| formula | symmetry | case | theory | energy relative to the unstrained cell [meV/atom] | mean in-plane stress, positive in tension [GPa] |
|---|---|---|---|---|---|
| TaMo8 | I4/mmm | +1.5% biaxial strain in the (100) plane, other dimensions held | SevenNet-0 (machine-learned potential) | 11.04 | 7.004 |